Computed values

Within RPBE//r2SCAN+rVV10, the etch step (*Si)3SiBr + Cl(g) → Si-Cl-Si, with the radical bridging the two atoms whose bond has parted (Cl• breaking the Si-Si back bond) on Si(111) covered by 1 ML Br (one per top Si atom) (lateral cell area of 1.15 nm²) (remark: not checked against measurements; the gas has taken charge in one state, which semilocal DFT tends to put too low; without the halogen atom's spin-orbit coupling) is found to have an adsorption energy before reaction (negative if bound) of -0.35 eV.
The etch step (*Ge)SiH2Cl + HCl(g) → *GeH + SiH2Cl2(g) (HCl breaking the last Si-Ge back bond) on Ge(111) with a monolayer of H (one on each outermost Ge atom) (periodic slab with a lateral area of 1.25 nm²) was studied in RPBE//r2SCAN+rVV10 (remark: not checked against measurements), where its adsorption energy before reaction (negative if bound) equals 0.02 eV, its reaction energy (from the separated reactants to the separated products) equals -0.73 eV, its reaction energy (from the separated reactants to the adsorbed products, before desorption) equals -0.54 eV and its desorption energy of the gaseous product equals -0.19 eV.
Within rev-vdW-DF2//r2SCAN+rVV10, the etch step (*N)2SiF2 + Cl(g) → (*N)SiClF2 + *N• (Cl• breaking the Si-N back bond, from the Si side; once the site has reacted with 1 HF; the site also has a dative bond to *NH2) on β-Si$_{3}$N$_{4}$(0001) at a coverage of 6.0 F nm⁻² plus 6.0 NH nm⁻² (lateral cell area of 1.50 nm²) (remark: not checked against measurements; the gas has taken charge in one state, which semilocal DFT tends to put too low; without the halogen atom's spin-orbit coupling) is found to have an adsorption energy before reaction (negative if bound) of -0.70 eV.
Within HSE06-D3(BJ)//r2SCAN+rVV10, the reaction O-GeH3* + O3 → O-GeH2(OOOH)* (oxidant's insertion; following O-H* + Ge2H6 → O-GeH3* + GeH4; the grafted Ge is bonded to one O of the surface; GeH3 = germyl) on α-cristobalite SiO2(101) with 4.9 single silanols per nm² (1.63 nm² cell) (remark: not checked against measurements) is found to have an adsorption energy before reaction (negative if bound) of -0.25 eV, a reaction energy (from the separated reactants to the product) of -3.09 eV and a reaction energy (from the separated reactants to the product, at the best site found) of -3.34 eV.
Within r2SCAN+rVV10, the reaction O-InMe2* + O3 → O-InMe(OOOMe)* (oxidant's insertion; following O-H* + InMe3 → O-InMe2* + CH4; the grafted In is bonded to one O and one OH of the surface) on hydroxylated (111) surface of bixbyite-type In$_{2}$O$_{3}$, bearing 3.4 bridging OH groups per square nanometre (1.78 nm² slab cell) (remark: not checked against measurements; the surface has already gained unpaired spins) is found to have an adsorption energy before reaction (negative if bound) of -1.08 eV.
The reaction PH3(g) → PH2* + H* (dissociative adsorption; PH2 goes to the Si atom and H to the Ge atom) at the two atoms of one dimer (bare Si and bare Ge) on clean Si0.5Ge0.5(001)-2×1, strained to the lattice of Si (−2.0%) (2.36 nm² cell) was studied in r2SCAN+rVV10 (remark: not checked against measurements; one random arrangement of the alloy), where its adsorption energy before reaction (negative if bound) equals -1.27 eV and its reaction energy (from the separated reactants to the product) equals -1.85 eV.
The reaction SiCl4 → SiCl3* + Cl* (dissociative adsorption) on clean amorphous InGaZnO$_{4}$ surface (periodic cell with a 1.16 nm² cross section) was studied in r2SCAN+rVV10 (remark: not checked against measurements; one patch of a glass that a learned potential made), where its adsorption energy before reaction (negative if bound) equals -1.36 eV, its reaction energy (from the separated reactants to the product) equals -3.00 eV and its reaction energy (from the separated reactants to the product, at the best site found) equals -3.10 eV.
The reaction O-AlMe(OiPr)* + H2O → O-Al(OH)(OiPr)* + CH4 (co-reactant's ligand exchange; following O-H* + AlMe2(OiPr) → O-AlMe(OiPr)* + CH4; the grafted Al is bonded to two O and one OH of the surface) on hydroxylated monoclinic HfO$_{2}$(001), with 7.6 bridging OH per nm² (periodic cell with a 1.06 nm² cross section) was studied in HSE06-D3(BJ)//r2SCAN+rVV10 (remark: not checked against measurements), where its adsorption energy before reaction (negative if bound) equals -1.02 eV, its reaction energy (from the separated reactants to the separated products) equals -1.47 eV, its reaction energy (from the separated reactants to the adsorbed products, before desorption) equals -1.79 eV and its desorption energy of the gaseous product equals 0.32 eV.